crystal, case, theory, remark, +4/+3 trap level above the valence band edge of amorphous InGaZnO4 [eV]
defect complex of an oxygen vacancy and an added sulfur atom near the a-SiO2/a-InGaZnO4 heterointerface (model 2), 1.3 Å into the amorphous InGaZnO4 from interface 2, TASK, one site in one model; a metastable level in HSE06; includes a wider rearrangement of the stack; an unsure charge correction; its depth differs with its charge; the same calculation in HSE06 missed its lab check, 1.40